Compound & Space group & System & Method & Remark & Result \\
\hline
hexagonal ZrCu3 & P63/mmc & (0001) face, 10.4 Å slab & WC & doubtful: it includes the strain energy of another functional's geometry & surface energy σ 1.86 J/m² \\
tetragonal Zr4RhGa & I422 & (100) face, 6.6 Å slab & HSE12 & - & work function φ 3.31 eV \\
Zr3Fe2Rh & P4/mmm & (101) surface, 12.0 Å film & r²SCAN+rVV10 & - & net magnetic moment μ 0.37 μ_B/atom \\
triclinic Cu2C3S3 & P-1 & Ga_{C} defect (site 1 of 3), substituted fraction x = 1/12 & PBEsol & - & DOS within ~0.4 eV of E_F 0.245 states/eV per atom \\